First-principles data

Calculations on the rubidium strontium calcium chloride Rb3SrCa2Cl9 (space group P-3m1) with r²SCAN + SOC yield a r2SCAN gap with the coupling of 5.62 eV.